AlSc2N3 (Cmc2_1)
functional: revPBE
volume: 12.7 Å³/atom

YSc2In2N5 (R3m), neutral N vacancy (next to 6 Sc), 30-atom cell, from the pure elements
functional: SCAN
remark: doubtful: it includes the strain energy of another functional's geometry
formation energy: 4.14 eV

InScMgC2 (P-4m2)
functional: GGA-PBE
volume: 16.4 Å³/atom

Ga4PAsSb2 (Cm), (010) surface, 6.2 Å slab
functional: PET-OMat-S (machine-learned potential)
surface energy: 0.51 J/m2

Al2PAs (R-3m), (11-20) surface, 5.5 Å slab
functional: r²SCAN
density of states within about 0.2 eV of the Fermi level: 0.452 states/eV per atom

Mo2SeS3, nanosheet
functional: HSE03
ionization energy: 6.04 eV

ZnS (P3m1), Cl_S defect (site 8 of 8), 4.17% Cl doping
functional: r²SCAN
lattice constant a: 3.826 Å
lattice constant c: 25.06 Å
mean distance from the doped site to its 4 nearest neighbours: 2.545 Å
change in volume per atom: 1.587 %

LuYMg8Rb2Sb8 (C2/m)
functional: SevenNet-l3i5 (machine-learned potential)
shear modulus (Hill average): 17.37 GPa
Young's modulus (Hill average): 45.11 GPa
highest zone-centre vibration of the computed cell: 237.0 cm⁻¹
energy of mixing from RbMg4LuSb4 and RbMg4YSb4 in the P2/m structure: 0.015 meV/atom
Poisson's ratio (Hill average): 0.299
longitudinal speed of sound in a polycrystal: 3.704 km/s

MoWN2 (P3m1), neutral V_N defect (site 4 of 4), biaxially strained by -2% in the (0001) plane, supercell of 32 atoms, pure-element chemical potentials
functional: PW91
remark: doubtful: it includes the strain energy of another functional's geometry
formation energy: 0.96 eV

ZrTiN2 (R-3m), neutral O interstitial, 28-atom cell
functional: GGA-PBE
largest shift of a host atom: 0.298 Å

Al2NiCo (P2_1), (001) surface, 9.1 Å slab
functional: r²SCAN
density of states within about 0.2 eV of the Fermi level: 0.580 states/eV per atom

Sn3ZrSe3S5 (P1)
functional: LDA
remark: doubtful: the gap is so narrow that the bands may be inverted
mean electron effective mass: 0.50 m_e

PtIr (R-3m), neutral V_Ir defect, 32-atom supercell
functional: optB88-vdW
density of states within about 0.4 eV of the Fermi level: 1.326 states/eV per atom

alpha-quartz BeF2 (P3121), (0001) surface, 12.2 Å film
functional: PET-OMat-S (machine-learned potential)
surface energy: 0.84 J/m2

Na3RbH4 (Pm-3m)
functional: GGA-PBE
density: 1.802 g/cm³
mean distance to the nearest neighbour: 2.633 Å
lattice constant a: 5.266 Å
mean distance from Na to its 6 nearest neighbours: 2.633 Å
mean distance from Rb to its 6 nearest neighbours: 2.633 Å

MoSiC2 (P3m1), (11-20) surface, 9.4 Å film
functional: r²SCAN
work function: 4.54 eV

CdSr3F8 (Pm-3m)
functional: GGA-PBEsol
bulk modulus: 81 GPa

wurtzite LiI, (10-10) surface, 11.9 Å slab
functional: TPSS
remark: doubtful: it includes the strain energy of another functional's geometry
surface energy: 0.11 J/m2

AlBaSi (P-6m2), (11-20) surface, 4.3 Å slab
functional: GGA-PBEsol
surface energy: 0.90 J/m2

bcc Ta
functional: GGA-PBE
lattice constant a: 3.321 Å
density: 16.40 g/cm³
mean distance to the nearest neighbour: 2.876 Å
shortest distance between two atoms: 2.876 Å
measured: a = 3.302 Å (bcc), density = 16.6 g/cm³ (cubic)

NiFe4 (I4/mmm)
functional: revPBE
remark: doubtful: it includes the strain energy of another functional's geometry
formation energy: -0.01 eV/atom

Ge3Sn (P-4m2), neutral Sn_i defect, 32-atom simulation cell, Sn-rich chemical potentials
functional: GGA-PBE
formation energy: 2.60 eV

Si2CGe (R3m), B_C defect (site 2 of 2), substituted fraction x = 1/8
functional: GGA-PBEsol
lattice constant a: 3.414 Å
lattice constant c: 36.04 Å
mean distance from the doped site to its 4 nearest neighbours: 2.027 Å
change in volume per atom: 1.252 %

AlGaAsSb (R3m), neutral V_Al defect, (0001) biaxial strain ε = +0.8% (indexed on the ordered crystal's axes), 28 atoms per cell, elemental reference states
functional: MACE-MPA-0+D3(BJ) (machine-learned potential)
formation energy: 2.04 eV

GaFe3, film, in (111) orientation,, ≈8 Å thick, Fe → Pt substitution at the outermost Fe sites
functional: LDA
density of states within about 0.2 eV of the Fermi level: 0.778 states/eV per atom
spin polarisation near the Fermi level: -41.26 %
largest spin moment on one atom: 2.566 μB

Al2Ga (I4/mmm), (001) surface, 17.6 Å slab
functional: PBE+D2
remark: doubtful: it includes the strain energy of another functional's geometry
surface energy: 1.22 J/m2

VTiGe2Si2 (F222), (110) surface, 6.3 Å slab
functional: MACE-MPA-0 (machine-learned potential)
surface energy: 1.68 J/m2

MnMgGe (P4/nmm), (100) surface, 3.9 Å slab
functional: SevenNet-l3i5 (machine-learned potential)
surface energy: 0.99 J/m2

Pd4Te3SeS4 (P1)
functional: PET-OMAD-S+D3(BJ) (machine-learned potential)
remark: doubtful: it relaxed to a cell whose proportions differ from the given one's by over 8%
formation energy: -0.28 eV/atom

InS (P63/mmc), sheet, 2 layers
functional: PBE+D3(BJ)
cleavage energy: 0.30 J/m2

Mo2W (Cmmm)
functional: PET-OMAD-S (machine-learned potential)
formation energy: 0.00 eV/atom

Y2SeTe2 (Amm2)
functional: PET-OMat-S (machine-learned potential)
bulk modulus: 44 GPa